α-Si3N4 (P31c), Sr on Si's site, on the 6c site with 4 N neighbours at a mean 1.74 Å
functional: DFT-r2SCAN
remark: this charge state isn't settled
Bader charge of the Sr atom in charge state +3: 1.58 e
Bader charge of the Sr atom in charge state 0: 1.52 e
Bader charge of the Sr atom in charge state -2: 1.49 e

α-Al2O3 (R-3c), Sr on Al's site
functional: DFT-r2SCAN
Bader charge of the Sr atom in charge state -1: 1.51 e

PbZrO3 (lead zirconate) (#55), point defect Sr_{Pb}, Wyckoff position 4h, coordinated by 8 O at 2.73 Å on average
functional: DFT-r2SCAN
remark: this charge state isn't settled
Bader charge of the Sr atom in charge state 0: 1.63 e
Bader charge of the Sr atom in charge state -2: 1.62 e

Zn2SnO4 (zinc orthostannate) (#91), point defect Sr_{Sn}
functional: DFT-r2SCAN
remark: this charge state isn't settled
Bader charge of the Sr atom in charge state +1: 1.58 e

SrF2 (111) surface, top Sr atom (originally bonded to 7 F) carrying 1 acnac (the surface has 1 F fewer; acnac = 4-iminopent-2-en-2-olate), periodic surface cell, 1.29 nm² in area
functional: r2SCAN+rVV10
Bader charge on Sr: 1.71 e
total Bader charge on the ligands: -0.84 e
outward shift of the Sr atom: 0.14 Å
length of the shortest bond between Sr and a surface atom: 2.50 Å
number of remaining Sr–surface bonds: 6